r²SCAN run on Cu8Ni4Ca (I4/mmm) finished: imaginary part of the interband dielectric function at 3 eV = 12, imaginary part of the interband dielectric function at 5 eV = 5.9
r²SCAN run on RuSc3C4 (C2/m) finished: imaginary part of the interband dielectric function at 0.5 eV = 9.9, imaginary part of the interband dielectric function at 0.75 eV = 12, imaginary part of the interband dielectric function at 1 eV = 11, imaginary part of the interband dielectric function at 1.25 eV = 23, imaginary part of the interband dielectric function at 1.5 eV = 20, imaginary part of the interband dielectric function at 2 eV = 15